First-principles data

rVV10 gives Se2 Ta1 Te2 W1 (P3m1) (+1% biaxial strain in the (0001) plane) a cell volume per atom of 25 Å3/atom.

HSE06 gives ordered Ga₁.₅Al₀.₅NP (P3m1) (on the lattice of Ga3AlN2As2) a min. optical phonon freq. at Γ (imag. as negative) of 72.55 cm⁻¹.